Simulation summary

ScCuSi (100) surface (space group Pnma, no. 62) | r²SCAN | specific surface energy: 1.8 J m⁻²
titanium tritelluride (10-2) surface (space group P2<sub>1</sub>/m, no. 11) | r²SCAN+rVV10 | specific surface energy: 0.3 J m⁻²
Zn<sub>2</sub>GeS<sub>4</sub> (space group Pmn2<sub>1</sub>, no. 31) | r²SCAN | total magnetic moment per atom: 0.0 μB per atom
ZnSnAsP (space group I2<sub>1</sub>2<sub>1</sub>2<sub>1</sub>, no. 24) | r²SCAN+rVV10 | bulk modulus B<sub>0</sub>: 70 GPa
Fe<sub>3</sub>Ni<sub>12</sub>Ge (space group P4/mmm, no. 123) | r²SCAN (remark: the magnetic order is undecided) | total magnetic moment per atom: 1.1 μB per atom
Ba3SrI8 (space group Pm) | r²SCAN | bulk modulus B<sub>0</sub>: 20 GPa
B6P (space group R-3m) | the RPA on formation and cohesion (on r²SCAN's orbitals) | ΔE<sub>f</sub>^RPA: -0.33 eV atom⁻¹ | RPA atomization energy per atom: 5.60 eV atom⁻¹; vs measured: formation enthalpy = -129.7 kJ/mol (298 K, from white phosphorus; uncertainty up to 25 kcal/mol; assumed Debye temperature used, vapour equilibrium)
LaCo<sub>4</sub>B (space group P6/mmm, no. 191) | r²SCAN (remark: not an altermagnet) | current spin polarization along the optimal direction: 0.00 % | largest altermagnetic splitting between spin-up and spin-down bands: 0.00 eV | avg. altermagnetic splitting ΔE<sub>avg</sub>: 0.000 eV